Simulation summary

LiZnBO3 [Cc]
functional: r2SCANh
remark: without LO-TO splitting
ω_max(Γ): 1337 cm⁻¹

ordered InSb0.875As0.125 [F-43m], (111) surface
functional: DFT-r2SCAN
E_surf: 0.6 J/m^2